Computed values

According to HSE06, Mg₄NiRhCo₂Sb₄ (#23) (remark: doubtful: it includes the strain energy of another functional's geometry) has a mixing energy relative to Mg₂RhCoSb₂ and Mg₂NiCoSb₂ in the Ibam structure of -7.795 meV per atom.